DFT results

| Compound | Case | Method | B-N distance (bond to the leaving group) [Å] | B-F distance (new bond) [Å] | Angle between the new bond and the bond to the leaving group [degrees] |
|---|---|---|---|---|---|
| third intermediate in the aqueous cleavage of the B-N bond of B(NH2)2-NHB(NH2)2 (a cluster model of boron nitride) by HF | 3 further explicit waters, etchant at 1 mol/L, associative path; at this point: adduct | B3LYP-D4/C-PCM | 1.623 | 1.464 | 103 |